the surface reaction CHCHCCH_ads → C2H2_ads + CHC_ads over Ir(100) was studied in rev-vdW-DF2 (remark: not checked against measurements), where its Δ_rE for separately adsorbed species equals -0.27 eV. Within ωB97M-V//ωB97X-D3(BJ), an intermediate of the gas-phase silylation Rh(acac)(cod) + SiHCl3 → Rh(SiCl3)(cod) + Hacac (singlet, whose only reacting bonds are the old Rh-O and the new Rh-Si; Hacac: acetylacetone (enol), acac: acetylacetonate, cod: 1,5-cyclooctadiene) (remark: not checked against measurements) is found to have an enthalpy at 298 K with respect to the infinitely separated reactants of -17.8 kJ mol⁻¹. Within DFT (r2SCAN), a Ga atom (bonded to 4 O; 3.82 Å from the defect) at an O vacancy (charge +2; the missing O was bonded to 3 In; nearest metals In at 1.8 Å, In at 2.1 Å, In at 2.5 Å, In at 3.3 Å and Ga at 3.3 Å) in amorphous ternary oxide containing indium and gallium in a mole ratio of 2 to 1 (remark: such values missed their lab check; a learned potential made the glass; includes a lasting rearrangement of the glass) is found to have a quadrupole interaction constant C_Q of the ⁷¹Ga nucleus of 26.9 MHz and a η_Q of 0.65. Within r2SCAN-D4//ωB97X-D3(BJ), dissociative electron attachment to gas-phase Y(OAc)3 forming OAc⁻ and Y(OAc)2 (remark: not checked against measurements) is found to have a thermodynamic threshold energy at 0 K of 2.85 eV. SiHCl2 adsorbed on Si-terminated PtSi(011) (axes b < a < c) precovered with 3.8 CH2CHCH2 per nm² (A = 1.58 nm²) was studied in RPBE//rev-vdW-DF2 (remark: the same calculation in rev-vdW-DF2 missed its lab check on clean surfaces), where its E_f [HCl(g)/SiH4(g)/H2(g) reference] equals -1.32 eV and its change in adsorption energy relative to the clean surface (positive = weaker binding) equals 0.60 eV. The reaction Se-Se + HBr → Se-Br + H-Se of one molecule with one Se-Se bond in GeSe2 (amorphous) (at one 2.35 Å bond picked as typical, with the attacked Se bonded to 1 Se and 1 Ge, and the leaving Se to 1 Se and 1 Ge at an angle of 91° to the bond, with the molecule beside it, before it reacts) was studied in r2SCAN+rVV10 (remark: a learned potential made the glass), where its net Bader charge of the selenium atom under attack equals -0.23 e, its partial charge (Bader) on the leaving Se equals -0.20 e, its atoms-in-molecules (AIM) net charge of the molecule's bromine equals -0.26 e and its transferred-H Bader charge equals 0.18 e. The reaction Si-H + H2 → Si-H + H2 of one molecule with one Si-H bond in hydrogenated amorphous silicon carbonitride (SiCN:H) with 21% H (modelled as Si46N32C26H28) (at one 1.49 Å bond picked as typical, with the attacked Si bonded to 1 H, 2 N and 1 C, and the leaving H to 1 Si) was studied in r2SCAN+rVV10 (remark: the glass is a bond-switching model; this glass's gap and easiest reactions may be those of defects), where its zero-point shift in the energy of the molecular precursor state at the bond (free gas and empty glass as reference) equals 0.03 eV. Within DFT (LDA), an AbbA BaC antiparallel bilayer of CdI2-type ZnBr2 on GaSe (stacking sequence read from the bottom up, capital letters denote anions, lattice-matched by strain) (remark: not checked against measurements) is found to have a van der Waals gap (distance between facing atomic planes) of 3.150 angstrom, an electrostatic potential jump from the vacuum below to the vacuum above of 84.1 mV, an interlayer shear mode frequency in the rigid-layer approximation of 13.5 cm⁻¹ and an out-of-plane rigid-layer mode frequency of 27.3 cm⁻¹. A nearest-neighbor La_Zr–H_i pair in hafnium zirconium oxide (HfZrO4) (Pc) (polar orthorhombic phase, Hf and Zr in alternate (001) planes, charge -1, spin 1/2, about C1 symmetry, nucleus: La with 8 O at 2.21 to 2.93 Å and 1 H at 2.94 Å, part of the defect, 4.03 Å from the atom with the most spin) was studied in PBEsol on HSE06 geometries (remark: this charge is never the stable one), where its N↑ − N↓ in the atom's Voronoi cell equals 0.003 electrons. Within hybrid DFT (HSE06), Mg on In's site next to Sn on In's site in bixbyite In2O3 (Ia-3) (charge +1, spin 1/2, on the In site with 6 O at a mean 2.18 Å and the In site with 6 O at a mean 2.19 Å, about C1 symmetry, nucleus: In with 6 O at 2.11 to 2.29 Å, 2.29 Å from the atom with the most spin) (remark: the isotropic part lacks core polarization) is found to have an indium-115 isotropic HFC constant of -59.8 MHz and an anisotropic ¹¹⁵In hyperfine interaction constant b (A∥ = a + 2b) of -2.34 MHz. Within r2SCAN with HSE06 band edges, Pd on La's site in rhombohedral LaAlO3 (R-3c) (with the pure elements as reservoirs) (remark: not checked against measurements) is found to have a defect formation energy E^f for a mid-gap Fermi level of 9.86 eV and a thermodynamically stable charge state at E_F = E_VBM + E_g/2 of -2 e. The removal of one surface atom as GaCl3(g) on GaN(0001) with every outermost Ga singly capped (NH2:NH3 = 3:1), following NH2 → Cl ligand exchange at 2.9 nm⁻² (cell area 1.05 nm²) was studied in HSE06//r2SCAN+rVV10 (remark: not checked against measurements; an upper bound; the polar slab has an unscreened field), where its energy cost of removal at the easiest site found, with any ligands abstracted from the surface equals 6.42 eV.